Calculated properties

NbReSe₄ (space group P6̄m2), on the lattice of NbReS4 | rev-vdW-DF2 | density of states N(E) averaged over approximately E_F ± 0.2 eV 0.676 states/eV per atom